Simulation summary

[WC] Sc2InN3 [C2/m] (remark: doubtful: it includes the strain energy of another functional's geometry): energy relative to the Immm order = -3.524 meV/atom
[SevenNet-0 (machine-learned potential)] Hf3SiO8 [Immm], Imm2 ordered phase: energy relative to the Immm order = 0.000 meV/atom
[PET-MAD-S 1.6 (machine-learned potential)] Na3F2Cl [Immm], Imm2 ordered phase: energy relative to the Immm order = 0.000 meV/atom
[DFT (PBEsol)] Cd2HgF6 [C2/c]: energy relative to the Immm order = -0.020 meV/atom
[PET-OMAD-S (machine-learned potential)] Hf2TiN3 [C2/m], C2/m ordered phase: energy relative to the Immm order = 2.328 meV/atom
[DFT (PBEsol)] HfZr3O8 [Pmmm] (remark: doubtful: it includes the strain energy of another functional's geometry): energy relative to the Immm order = 0.120 meV/atom
[SCAN] Y2InN3 [C2/m] (remark: doubtful: it includes the strain energy of another functional's geometry): energy relative to the Immm order = -2.060 meV/atom
[SevenNet-l3i5 (machine-learned potential)] Sn3GeO8 [Pmm2]: energy relative to the Immm order = 6.373 meV/atom
[hybrid DFT (HSE06)] Hf3TiO8 [Pmmm] (remark: doubtful: it includes the strain energy of another functional's geometry): energy relative to the Immm order = 12.67 meV/atom
[DFT (LDA)] Li2PdO2 [C2/c] (remark: doubtful: it includes the strain energy of another functional's geometry): energy relative to the Immm order = 308.2 meV/atom